Calculated properties

## ordered In₀.₅Ga₀.₅As₀.₅Sb₀.₅ (space group Pmm2, No. 25), (100) biaxial strain, ε = -2.4%
DFT (PBEsol) results
longest distance from In to its first shell of neighbours: 2.755 Å
strain normal to the (100) plane: 1.955 %

## AgCrS2 (space group R3m), +2% uniaxial strain along [0001]
HSE03 results
net magnetic moment: 0.75 μB per atom